Simulation summary

Within r2SCAN ΔSCF on r2SCAN+rVV10 geometries, a C atom (bonded to O and 2 C; one of 2 alike) of intact adsorbed acetylacetone (enol) on amorphous Al₂O₃ with 7.2 F atoms/nm² (coverage 0.90 per nm²) (remark: not checked against measurements; one small patch, and a learned potential made the glass; the surface is metastable, as it has a lower form) is found to have an initial-state part of the C 1s shift (relative to C bonded to O and 2 C in gaseous Hacac, C-O 1.25 Å, C-C 1.43 to 1.50 Å) of 1.99 eV.